Simulation summary

At the AM05 level, GaH$_{2}$O$_{4}$Y [Pm] (remark: doubtful: it includes the strain energy of another functional's geometry) shows an energy of mixing from HYO2 and HGaO2 in the Pmn21 structure of 70.76 meV/atom.